Computed values

| compound | space group | case | theory | result |
|---|---|---|---|---|
| NaBeSb | P63/mmc | - | r²SCAN+rVV10 | calculated EP at the smallest direct gap 1.06 eV |
| Na4CaP2 | R-3m | - | r²SCAN+rVV10 | calculated EP at the smallest direct gap 3.20 eV; calculated blueshift of the optical absorption onset from the electronic band gap 0.13 eV |
| monoclinic Cu2GeS3 | Cc | - | DFT (r2SCAN) | calculated EP at the smallest direct gap 1.24 eV |
| KAuI3 | C2/m | - | r²SCAN+rVV10 | calculated EP at the smallest direct gap 1.86 eV |
| AsPSe3 | P3 | gap: HSE06, wavelength: 589, thickness: 50 | DFT (r2SCAN) | calculated EP at the smallest direct gap 0.13 eV |
| In2TeCl6 | Fm-3m | gap: HSE06, wavelength: 589, thickness: 500 | r²SCAN+rVV10 | calculated EP at the smallest direct gap 1.26 eV |
| GeTe | Cmc21 | - | r²SCAN+rVV10 | calculated EP at the smallest direct gap 6.42 eV |
| KAuCl3 | C2/m | - | r²SCAN+rVV10 | calculated EP at the smallest direct gap 1.86 eV |
| LiGe2N3 | Imm2 | - | r²SCAN+rVV10 | calculated EP at the smallest direct gap 1.41 eV |
| Ge4Te2SeS | Cm | - | DFT (r2SCAN) | calculated EP at the smallest direct gap 1.77 eV |
| Cs3Sb2Br9 | P-3m1 | - | r²SCAN+rVV10 | calculated EP at the smallest direct gap 2.20 eV |
| Sn2WO5 | C2/m | - | DFT (r2SCAN) | calculated EP at the smallest direct gap 0.04 eV |
| Sr3NbSb3O | Pnma | - | r²SCAN+rVV10 | calculated EP at the smallest direct gap 0.40 eV |
| Si2P4O3F2 | P21 | - | r²SCAN+rVV10 | calculated EP at the smallest direct gap 2.42 eV |
| Sn3O4 | P21/c | - | r²SCAN+rVV10 | calculated EP at the smallest direct gap 0.00 eV |
| BaSnTeS | P4mm | - | r²SCAN+rVV10 | calculated EP at the smallest direct gap 1.91 eV |